Calculated properties

| formula | symmetry | case | functional | atomic volume [Å³/atom] |
|---|---|---|---|---|
| ZrSi2C3 | Imm2 | biaxially strained by -2.4% in the (100) plane | DFT-PBEsol | 11.6 |
| In2MnZnF6 | Fm-3m | biaxially strained by +2% in the (110) plane | MACE-MPA-0 (machine-learned potential) | 15.9 |